Calculated properties

At the PBEsol+DMFT level, Nb₃Ru (space group Fm-3m, #225) shows a largest lasting moment of a d shell in the paramagnet of 0.083 μB, a largest instantaneous moment of a d shell of 1.726 μB and a mass enhancement of the quasiparticles of 1.116.

According to HISS, Ge₁₃C (space group I-4m2, #119) (+2% biaxial strain in (001), no Poisson relaxation) has an energy relative to the unstrained cell of 10.34 meV/atom and a mean in-plane stress, positive in tension of 3.826 GPa.

At the HSE06 level, TaNi₂Si₂ (space group I4/mmm, #139) shows a density of states within about 0.2 eV of the Fermi level of 0.235 states/eV per atom.

At the HSE06 level, Pb2Ge2SeSTe2 (space group Pm) (remark: doubtful: the cells may differ in a second way, such as a distortion that only some of them made, so their differences needn't come from the stated change) shows a volume of 28.8 Å³ per atom.